{"formula": "Ru₃CoNi₄", "sg": "P2/m, monoclinic", "case": "Rh substituting for Ni (Rh_Ni) (next to 4 Ni and 8 Ru), 1 out of 16", "xc": "r²SCAN", "near-Fermi-level density of states (DOS, window half-width ≈ 0.4 eV) [states/eV per atom]": 1.136, "spin polarization ratio near the Fermi energy [%]": -18.56, "total magnetic moment per cell [μ_B]": 21.34, "max. atomic spin moment ms [μ_B]": 2.110}
{"formula": "Hf₂ReS₃Se₃", "case": "sheet", "xc": "SCAN", "remark": "doubtful", "near-Fermi-level density of states (DOS, window half-width ≈ 0.4 eV) [states/eV per atom]": 0.500}
{"formula": "HfTi2N3", "sg": "I4/mmm", "case": "Pb substituting for Hf, 1 in 5", "xc": "r²SCAN", "near-Fermi-level density of states (DOS, window half-width ≈ 0.4 eV) [states/eV per atom]": 0.367}
{"formula": "Pt2Si3", "sg": "P63/mmc", "case": "neutral Si vacancy (6-fold site), 40-atom cell", "xc": "PBE", "near-Fermi-level density of states (DOS, window half-width ≈ 0.4 eV) [states/eV per atom]": 0.296}
{"formula": "Ag₂AuIn", "sg": "F222, orthorhombic", "xc": "r²SCAN", "near-Fermi-level density of states (DOS, window half-width ≈ 0.4 eV) [states/eV per atom]": 0.275}
{"formula": "NbMoCN", "sg": "P3m1", "xc": "PBE", "near-Fermi-level density of states (DOS, window half-width ≈ 0.4 eV) [states/eV per atom]": 0.376}
{"formula": "TiNbSi4", "sg": "Amm2", "case": "neutral Nb-on-Ti antisite, 30-atom cell", "xc": "AM05", "near-Fermi-level density of states (DOS, window half-width ≈ 0.4 eV) [states/eV per atom]": 0.410}
{"formula": "L21 NbRu₂Al", "xc": "PBE", "near-Fermi-level density of states (DOS, window half-width ≈ 0.4 eV) [states/eV per atom]": 0.120}